Calculated properties

| Crystal | System | Functional | Remark | Result |
|---|---|---|---|---|
| hydroxylated monoclinic HfO2(-111), with 2.3 terminal OH and 2.3 bridging OH per nm² | Hf atom (in C7H12HfNO; bonded to O, N and 5 C, and to 2 O of the surface) of the adsorbed product of the step O-Hf(C5H5)(NMe2)2* + H2O → O-Hf(C5H5)(NMe2)(OH)* + HNMe2 (earlier: HfCp(NMe2)3 binds at O-H and loses NMe2 as HNMe2), coverage 0.76 per nm² | PBEsol ΔSCF on r²SCAN+rVV10 geometries | not checked against measurements; the product may have lower forms; less sure for a transition metal in a compound | ΔE$_{B}$(Hf 4f7/2) vs. gas-phase CpHf[N(CH3)2]3 (Hf bonded to 3 N and 5 C) 0.74 eV |
| a-SiO$_{2}$ functionalized with OH at 4.1 groups/nm² | Hf atom (in C8H20HfN2; bonded to 2 N, and to 2 O of the surface) of the adsorbed product of the step O-H* + O-Hf(NEt2)3* → (O)2Hf(NEt2)2* + HNEt2 (earlier: Hf(NEt2)4 binds at O-H and loses NEt2 as HNEt2), coverage = 0.69/nm2 | HSE06 ΔSCF on r²SCAN+rVV10 geometries | not checked against measurements; one small patch, and a learned potential made the glass; the surface is metastable, as it has a lower form; the product may have lower forms; less sure for a transition metal in a compound | core-level Hf 4f7/2 binding-energy shift (relative to Hf bonded to 4 N in gaseous Hf(NEt2)4) 0.97 eV |